Calculated properties

| Crystal | Symmetry | Case | Method | Result |
|---|---|---|---|---|
| Ba16CuZn3Ga4N16 | Pmmm | (021) surface | r²SCAN+rVV10 | E<sub>surf</sub> 0.8 J/m^2 |
| BiZn(OH)Te2·3H2O | Cm | - | r²SCAN with spin-orbit coupling | CB-edge spin splitting Δ<sub>c</sub> from r2SCAN 46 meV; r2SCAN k-linear spin-splitting coefficient at the CBM 0.99 eV Å; Rashba character of the spin texture around the conduction band minimum in r²SCAN 98 %; single-axis share of the spin texture at the conduction band minimum in r²SCAN 62 %; r2SCAN overall share of conduction-band-edge spins along a single axis 62 %; valley splitting Δ<sub>v</sub> of the valence band edge at the r²SCAN level 0.000 meV |
| sodium platinum sulfide (NaPt<sub>2</sub>S<sub>3</sub>) | P-3m1, #164 | - | r²SCAN with the gap of HSE06, with independent particles | imaginary refractive index k of the film at 193 nm 1.15; thin-film refractive index (n) at λ = 193 nm 2.28 |
| Ga<sub>3</sub>Al<sub>6</sub>Sb<sub>5</sub>As<sub>4</sub> | C2, #5 | - | r²SCAN+rVV10 | total magnetic moment per atom 0.0 μ_B/atom |
| dysprosium nickel germanide (Dy<sub>3</sub>NiGe<sub>2</sub>) | Pnma, #62 | - | DFT (r2SCAN) | width of the spectral range with hyperbolic behavior 0.00 eV; chroma 4; CIE 1976 lightness (L*) 74; a* (+ red, − green) 0.00; CIE b* 4; minimum principal-axis plasma energy ħω_p,min 1.21 eV |
| Ba7Th(BO3)6 | R-3 | - | DFT (r2SCAN) | total magnetic moment per atom 0.0 μ_B/atom |
| wurtzite-derived Zn<sub>3</sub>MoN<sub>4</sub> | - | - | DFT (r2SCAN) | density 5.97 g/cc; energy relative to the most stable decomposition products -128 meV per atom; cohesive energy 4.01 eV/atom |
| lutetium silver magnesium telluride (LuAgMgTe<sub>3</sub>) | P6<sub>3</sub>mc, #186 | temperature: 600, bands: hse06, carriers: electrons, doping: 19 | derived from AMSET without the carriers' screening of phonons (r²SCAN's bands fitted to HSE06's, with spin-orbit coupling), and from the phonons' Boltzmann equation (r²SCAN) | n-type zT_max at 600 K with κ<sub>lat</sub> extrapolated from 300 K 1.39 |